MgMn$_{2}$Zn (space group F$\bar{4}$3m, No. 216) by DFT-r2SCAN → net moment 0.02 μB per atom
Al(C$_{2}$N$_{3}$)(CN$_{2}$) (space group Cmcm, No. 63) by r2SCAN+rVV10 → net moment 0.00 μB per atom
InMoO$_{6}$ (space group P$\bar{1}$, No. 2) by r2SCAN+rVV10 (remark: the magnetic order is undecided) → net moment 0.06 μB per atom
GeSi$_{2}$N$_{4}$ (space group Pnma, No. 62) by DFT-r2SCAN → net moment 0.00 μB per atom
LaYIrO$_{5}$ (space group Pmmn, No. 59) by DFT-r2SCAN → net moment 0.05 μB per atom
BaFe$_{2}$TiO$_{6}$ (space group P3m1, No. 156) by r2SCAN+U (remark: the magnetic order is undecided) → net moment 0.25 μB per atom
WFeBi$_{2}$ (space group P$\bar{3}$m1, No. 164) by r2SCAN+rVV10 (remark: the magnetic order is undecided) → net moment 0.67 μB per atom
Sr$_{2}$MgHgSn$_{2}$ (space group P3m1, No. 156) by r2SCAN+rVV10 → net moment 0.00 μB per atom
BiFeInTe4 (space group P21/c) by r2SCAN+rVV10 → net moment 0.00 μB per atom
ZrNbMn3Al (space group P63mc) by DFT-r2SCAN → net moment 0.00 μB per atom
Tl2MoO6 (space group P2/c) by DFT-r2SCAN → net moment 0.00 μB per atom
Li$_{8}$GeO$_{3}$N$_{2}$ (space group I$\bar{4}$m2, No. 119) by DFT-r2SCAN → net moment 0.00 μB per atom
La$_{3}$CuO$_{5}$ (space group C2/m, No. 12) by DFT-r2SCAN → net moment 0.00 μB per atom
In$_{5}$Si$_{2}$ (space group Cmcm, No. 63) by DFT-PBEsol → net moment 0.00 μB per atom
Ti3Mn4AlH (space group I-4m2) by DFT-r2SCAN → net moment 0.00 μB per atom
Mn$_{4}$Ni$_{4}$SbAs$_{3}$ (space group P$\bar{4}$3m, No. 215) by DFT-r2SCAN → net moment 1.34 μB per atom
Ti$_{2}$CrSn$_{4}$ (space group C2/m, No. 12) by DFT-r2SCAN → net moment 0.00 μB per atom
HfZr8Os3B12 (space group Pmmm) by DFT-r2SCAN → net moment 0.00 μB per atom
CsCuFe$_{2}$Se$_{3}$S (space group Imm2, No. 44) by DFT-r2SCAN → net moment 0.00 μB per atom
MgHfZn$_{2}$ (space group Pmmn, No. 59) by DFT-PBEsol → net moment 0.00 μB per atom
Sc$_{2}$GeS$_{5}$ (space group Pmmn, No. 59) by r2SCAN+rVV10 → net moment 0.00 μB per atom
YNiO(PO4) (space group P21/c) by r2SCAN+U+rVV10 → net moment 0.00 μB per atom
SnIrS$_{4}$ (space group Pbcm, No. 57) by r2SCAN+rVV10 → net moment 0.00 μB per atom
MnZrGeN3 (space group P1) by DFT-r2SCAN → net moment 0.00 μB per atom
CdMn3Ti2O8 (space group P2221) by r2SCAN+U → net moment 0.00 μB per atom
Ti$_{4}$Co$_{2}$Pd$_{3}$Sn$_{4}$ (space group P4$_{2}$/nmc, No. 137) by DFT-r2SCAN (remark: the magnetic order is undecided) → net moment 0.16 μB per atom
KSrRhNbO$_{6}$ (space group Fddd, No. 70) by DFT-PBEsol → net moment 0.11 μB per atom
Co$_{2}$Rh$_{4}$Be$_{3}$Al$_{2}$ (space group I4/mmm, No. 139) by DFT-r2SCAN (remark: the magnetic order is undecided) → net moment 0.00 μB per atom
UNb$_{3}$ (space group P2$_{1}$/m, No. 11) by DFT-r2SCAN (remark: the magnetic order is undecided) → net moment 0.05 μB per atom
Mg$_{2}$Ga$_{2}$O$_{5}$ (space group P2$_{1}$/m, No. 11) by DFT-r2SCAN → net moment 0.00 μB per atom
Al$_{2}$Si (space group P2$_{1}$/m, No. 11) by DFT-r2SCAN → net moment 0.00 μB per atom
AgAu2BiO (space group Imma) by r2SCAN+rVV10 → net moment 0.00 μB per atom